According to PBEsol, the band of the Hf-S stretch of SH bonded to Hf (mixed with the torsion of SH bonded to Hf; one mode per cell) at the reacting site after the step O-HfBr3* + H2S → O-HfBr2(SH)* + HBr (earlier: HfBr4 binds at O-H and loses Br as HBr) on SiO2(101) (α-cristobalite, 4.9 single silanols/nm²) (cell area 1.6 nm²) (remark: not checked against measurements; the product may have lower forms; less sure, as it couples to atoms that were held) has an infrared intensity (per cell, field normal to the surface) of 0.1 km/mol.